First-principles data

Task: estimate the one-shot HSE06 on r2SCAN+rVV10 orbitals and geometries result for a freestanding anatase (I41/amd) TiO₂ (100) slab with 8 cation layers (nothing adsorbed on either face) (remark: not checked against measurements; these methods wrongly put other TiO2 phases below rutile).
Answer: energy relative to the bulk rutile (P42/mnm) phase 102.6 meV per cation and energy of the crystal that it was cut from relative to the bulk rutile (P42/mnm) phase -90.5 meV per cation